r2SCAN+rVV10 predicts that atomic N adsorbed on α-quartz SiO2(0001) with 9.7 F per nm² (coverage 0.70 per nm², reacted: NO (with O from the surface, on Si)) (remark: not checked against measurements; other products may be lower) has a reactive adsorption energy E_ads vs. gas-phase adsorbate (more negative = stronger binding) of -0.56 eV.
vdW-DF2 predicts that ZnEt2 adsorbed on clean RuO2(110) (coverage 0.85 per nm², reacted: split into ZnC2H5 (on O) and C2H5 (on O), 1 Zn-C bond opened) (remark: the same calculation in r2SCAN+rVV10 missed its lab check; other products may be lower) has a reactive adsorption energy E_ads vs. gas-phase adsorbate (more negative = stronger binding) of -2.76 eV.